{"compound": "gas-phase reaction SeMe(OSiMe3) → SeMe + OSiMe3", "method": "a collision-limit estimate on r2SCAN-D4//PBE0-D3(BJ)", "remark": "not checked against measurements", "log10 of an upper bound on the high-pressure rate constant in s⁻¹ (200 °C)": -9.5, "log10 of an upper bound on the high-pressure rate constant in s⁻¹ (300 °C)": -4.6, "log10 of an upper bound on the high-pressure rate constant in s⁻¹ (400 °C)": -1.1}
{"compound": "gas-phase reaction SbMe2(SiH3) → SbMe2 + SiH3", "method": "a collision-limit estimate on PBE0-D3(BJ)", "remark": "not checked against measurements", "log10 of an upper bound on the high-pressure rate constant in s⁻¹ (200 °C)": -8.5, "log10 of an upper bound on the high-pressure rate constant in s⁻¹ (300 °C)": -3.9, "log10 of an upper bound on the high-pressure rate constant in s⁻¹ (400 °C)": -0.7}
{"compound": "gas-phase reaction Sc(thd)3 → Sc(thd)2 + thd", "system": "thd: 2,2,6,6-tetramethyl-3,5-heptanedionato", "method": "a collision-limit estimate on PBE0-D3(BJ)", "remark": "not checked against measurements; the functionals disagree widely", "log10 of an upper bound on the high-pressure rate constant in s⁻¹ (200 °C)": -29.8, "log10 of an upper bound on the high-pressure rate constant in s⁻¹ (300 °C)": -20.8, "log10 of an upper bound on the high-pressure rate constant in s⁻¹ (400 °C)": -14.4}
{"compound": "gas-phase reaction Zr(NH2)2(NMe2)2 → Zr(NH2)2(NMe2) + NMe2", "method": "a collision-limit estimate on r2SCAN-D4//PBE0-D3(BJ)", "remark": "not checked against measurements", "log10 of an upper bound on the high-pressure rate constant in s⁻¹ (200 °C)": -17.8, "log10 of an upper bound on the high-pressure rate constant in s⁻¹ (300 °C)": -11.3, "log10 of an upper bound on the high-pressure rate constant in s⁻¹ (400 °C)": -6.8}
{"compound": "gas-phase reaction MoI3 → MoI2 + I", "method": "a collision-limit estimate on PBE0-D3(BJ)", "remark": "not checked against measurements", "log10 of an upper bound on the high-pressure rate constant in s⁻¹ (200 °C)": -10.6, "log10 of an upper bound on the high-pressure rate constant in s⁻¹ (300 °C)": -5.8, "log10 of an upper bound on the high-pressure rate constant in s⁻¹ (400 °C)": -2.4}
{"compound": "gas-phase reaction [InCl2(OH)]2 → 2 InCl2(OH)", "method": "a collision-limit estimate on CCSD(T)//PBE0-D3(BJ)", "remark": "not checked against measurements", "log10 of an upper bound on the high-pressure rate constant in s⁻¹ (200 °C)": -4.5, "log10 of an upper bound on the high-pressure rate constant in s⁻¹ (300 °C)": -0.2, "log10 of an upper bound on the high-pressure rate constant in s⁻¹ (400 °C)": 2.9}
{"compound": "gas-phase reaction VCl3(NH2) → VCl3 + NH2", "method": "a collision-limit estimate on ωB97M(2)//PBE0-D3(BJ)", "remark": "not checked against measurements", "log10 of an upper bound on the high-pressure rate constant in s⁻¹ (200 °C)": -15.8, "log10 of an upper bound on the high-pressure rate constant in s⁻¹ (300 °C)": -10.0, "log10 of an upper bound on the high-pressure rate constant in s⁻¹ (400 °C)": -5.9}
{"compound": "gas-phase reaction Pt(triaz)2 → Pt(triaz) + triaz", "system": "triaz: 1,3-diisopropyltriazenido", "method": "a collision-limit estimate on PBE0-D3(BJ)", "remark": "not checked against measurements", "log10 of an upper bound on the high-pressure rate constant in s⁻¹ (200 °C)": -25.0, "log10 of an upper bound on the high-pressure rate constant in s⁻¹ (300 °C)": -16.7, "log10 of an upper bound on the high-pressure rate constant in s⁻¹ (400 °C)": -10.9}